Simulation summary

crystal; space group; theory; remark; magnetic moment per atom [μB per atom]
Ce3B2C3; Cmmm, #65; r2SCAN+rVV10; -; 0.00
BiBr3; C2/m, #12; optB86b-vdW; -; 0.00
TiFeSb; F-43m; PBE; -; 0.32
Y5I; P-3m1, #164; r²SCAN; -; 0.16
ZnIn2O2Cl4; C2/m; vdW-DF-cx; -; 0.00
CsCl-type TaRu; -; PBE; -; 0.00
YPt2; Fd-3m, #227; PBEsol; -; 0.00
UWO6; P-1, #2; r2SCAN+rVV10; -; 0.00
RhPtSb; Pnma, #62; r²SCAN; -; 0.00
CaLaNi4; F-43m; r²SCAN; -; 0.00
Dy3ScV4O16; P-4m2; PBEsol; 4f moments left out; 0.00
wurtzite BeTe; -; r2SCAN+rVV10; -; 0.00
PrNiAs2; P21/m, #11; PBEsol; 4f moments left out; 0.00
Lu2Cu5Zn2S8; Pm, #6; PBEsol; -; 0.00
Pd3PbH; Pm-3m, #221; r2SCAN+rVV10; -; 0.00
Y2AlGe; Amm2, #38; PBE; -; 0.00